Computed values

PBEsol run on titanium trialuminide (TiAl₃) [#65], neutral Al-site vacancy (next to 10 Al and 2 Ti), 36-atom supercell finished: electronic density of states near the Fermi level (within about 0.4 eV) = 0.553 states/eV per atom
GFN1-xTB (tight binding) run on ε-titanium(II) oxide, Bi dopant on a Ti site (6-fold site), substitution level 1/18 finished: electronic density of states near the Fermi level (within about 0.4 eV) = 1.294 states/eV per atom